* TaPt₅ in P2/m: DFT (PBEsol) electronic density of states near the Fermi level (within about 0.4 eV) 0.713 states/eV per atom
* TiRu₂NiAl₂ in Cmmm, lattice fixed to that of TiRu₂RhAl₂: r2SCAN meta-GGA electronic density of states near the Fermi level (within about 0.2 eV) 0.238 states/eV per atom
* Sn5S3Se2 in C2/m: DFT (PBEsol) modulus of rigidity (Hill average) 32.23 GPa, VRH Young's modulus 81.72 GPa, Poisson's ratio ν_H in the Hill approximation 0.268, polycrystalline longitudinal sound velocity 4.221 km s⁻¹, v_t (polycrystal) 2.377 km s⁻¹, Debye temperature derived from elastic moduli 270.5 K
* MgGeSe₂ in P3̄m1: r2SCAN meta-GGA V/N 22 Å^3/atom
* Cu₂InGaSe₂O₂ in Fmm2: AM05 electronic density of states near the Fermi level (within about 0.2 eV) 0.266 states/eV per atom
* Mg₄BiPN₆ in Cm: HSE06 hybrid DFT computed E_g 2.5 eV
* Mo3WN2 in Pmm2: DFT (PBEsol) electronic density of states near the Fermi level (within about 0.4 eV) 0.412 states/eV per atom, maximum zone-centre phonon frequency ω_max of the modelled cell 594.3 cm⁻¹, ΔH_mix relative to Mo₂N (Pmmn) and W₂N (Pmmn) -11.27 meV/atom
* Ca₄AgZn in P4/mmm: PET-OMat-S (machine-learned potential) bulk modulus K 24 GPa
* WNi₃ in P6₃/mmc: r2SCAN meta-GGA mass density 12.85 g/cc, mean NN distance 2.510 Å, lattice parameter along the a axis 5.036 Å, cell parameter along the c axis 4.234 Å, shortest W–X distance (X any atom) 2.518 Å
* IrPdSi₂ in Pmc2₁: TM V/N 14 Å^3/atom
* Cu₂HgSiSe₄ in I4̄2m: DFT (PBEsol) (remark: doubtful) κ_L along the c axis at 300 K 1.647 W/m·K
* Ti2TaVC2 in Cm: r2SCAN+SOC V/N 13 Å^3/atom
* SrCoO₆Cl in P312: DFT (PBEsol) direction-averaged hole mass m_h (harmonic mean) 4.785 mₑ, modulus of rigidity (Hill average) 59.82 GPa, VRH Young's modulus 153.7 GPa, second-order elastic constant C11 261.9 GPa, second-order elastic constant C12 102.9 GPa
* NaLaHf₂O₆ in R3: DFT (PBEsol) computed E_g 4.2 eV
* BaAu in P6₃/mmc: DFT (PBEsol) (remark: doubtful) ρ_ph(300 K) in the ab plane 39.32 micro-ohm cm, EPC constant λ 0.324, mean free path of electrons at 300 K 8.430 nm
* Sn4PbGeS2Te4 in Cm: SOGGA ΔH_f -0.3 eV atom⁻¹
* CaZn₅Te₆ in P3̄1m: AM05 (remark: doubtful: the cell and its end members may not have kept one structure) ΔH_mix relative to CaTe (P63/mmc) and ZnTe (P63/mmc) 40.91 meV/atom
* VPd2Cu in P4/mmm: PET-OMAD-S (machine-learned potential) modulus of rigidity (Hill average) 76.47 GPa, VRH Young's modulus 202.1 GPa, second-order elastic constant C11 302.2 GPa, second-order elastic constant C12 101.4 GPa, second-order elastic constant C13 162.3 GPa, second-order elastic constant C33 241.3 GPa
* Ti₄AuSiN₂ in P6̄m2: r2SCAN meta-GGA lattice parameter along the a axis 3.005 Å, cell parameter along the c axis 13.10 Å, mass density 7.206 g/cc, mean NN distance 2.243 Å
* Zn₃CdSSe₂Te in P1, uniaxially strained by +1.6% along [001], zero transverse strain: DFT-LDA computed E_g 0.7 eV
* Li₂TiSe₃ in Imm2: MACE-MPA-0 (machine-learned potential) modulus of rigidity (Hill average) 10.32 GPa, VRH Young's modulus 27.01 GPa, Poisson's ratio ν_H in the Hill approximation 0.308, polycrystalline longitudinal sound velocity 3.439 km s⁻¹, v_t (polycrystal) 1.811 km s⁻¹, Debye temperature derived from elastic moduli 202.8 K
* KCuF₂ in I4̄2d: PBEsol+D3(BJ) (remark: doubtful: it relaxed to a cell whose proportions differ from the given one's by over 8%) V/N 14 Å^3/atom
* NiPdIn₄ in P4/mmm: DFT (PBEsol) bulk modulus K 92 GPa
* Zr8AlIn in P4/m: PET-OMat-S (machine-learned potential) V/N 22 Å^3/atom